{"formula": "monoclinic indium orthoniobate", "case": "point defect Na_In, 1/4 substitution", "xc": "DFT (r2SCAN)", "remark": "doubtful", "total magnetization of the cell [μB]": 2}
{"formula": "SrPdAgSi2", "sg": "I-4m2", "xc": "DFT-PBEsol", "E_f [eV per atom]": -0.6}